DFT results

Within SevenNet-0 (machine-learned potential), Al3 Co4 Fe1 [P4/mmm] (50% unlike-species pairs, P4/mmm ordering) is found to have a total-energy difference E − E(ordered Im3̄m) of -24.05 meV atom⁻¹.